A pair made of substitutional Si on the Ge site and substitutional Ga on the Ge site in rutile germanium(IV) oxide (charge +1, spin 1, about Cs symmetry, nucleus: O with 3 Ge at 1.89 to 1.90 Å, 2.64 Å from the atom with the most spin, mean of 2 alike) was studied in HSE06 hybrid DFT, where its ¹⁷O principal hyperfine coupling constant (smallest in magnitude) equals 0.61 MHz, its oxygen-17 hyperfine interaction tensor eigenvalue with the middle absolute value equals 0.88 MHz, its principal component of A(¹⁷O) with the largest absolute value equals -7.56 MHz and its core correction A1c to the ¹⁷O Fermi-contact hyperfine coupling equals 2.15 MHz.